Calculations on VP2O7 [P-1] with r²SCAN+U (remark: the magnetic order is undecided) yield a magnetization M of 0.10 μB per atom.
With r²SCAN+rVV10, we obtain for ZnBe2SeS2 [Cmc21] a magnetization M of 0.00 μB per atom.
Calculations on SrGa2O4 [Pnma] with r²SCAN yield a ΔHf of -2.35 eV atom⁻¹.
With r²SCAN, we obtain for the (201) surface plane of orthorhombic Cd2InO2(BO3) [#55] a γ_surf of 0.86 J/m2.
Calculations on monoclinic Ba7SrPb6Ti2O24 [#8] with HSE yield a ΔHf of -2.06 eV atom⁻¹.
With r²SCAN, we obtain for H in an interstitial position in tetragonal ZrZnGa2 [#139] a binding energy of an extra hydrogen atom to the host lattice of -0.25 eV, an effective volume of one added hydrogen atom of 2.9 Å3 and a change in the cell's net magnetic moment due to a single hydrogen interstitial of 0.00 μB.
With r²SCAN, we obtain for trigonal Sr2Hf6N9 [#162] a shear modulus μ of 111 GPa and a modulus of elasticity in tension of 274 GPa.
Calculations on cubic Ti4Co7Si4 [#227] with r²SCAN yield a density ρ of 6.59 g/cm^3, an E_hull (compound itself excluded from the hull) of 46 meV atom⁻¹, an atomisation energy per atom of 5.35 eV atom⁻¹ and a DOS at EF of 0.38 per eV per atom.